Simulation summary

r2SCAN gives an O atom (bonded to 1 In, 1 Ga and 1 Zn; 2.93 Å from the defect) at an O vacancy holding one H (charge -1; as H on metal; the missing O was bonded to 3 In and 1 Ga; nearest metals Zn at 1.4 Å, In at 1.8 Å, In at 2.3 Å, Ga at 3.0 Å and Ga at 3.5 Å) in low-density a-InGaZnO<sub>4</sub> (ρ = 5.53 g/cm³) (remark: not checked against measurements; a learned potential made the glass; metals trap two of the electrons, and in HSE06 such forms are almost never as stable as charge +1; includes a lasting rearrangement of the glass; without the cell's charged background, about 0.2 eV higher per unit of positive charge; with the core hole its sign may differ) an initial-state ΔBE(O 1s) vs. the O mean in the defect-free film of -0.68 eV and a ΔE<sub>B</sub>(O 1s, initial state) with respect to the same site in the defect-free cell of -0.25 eV.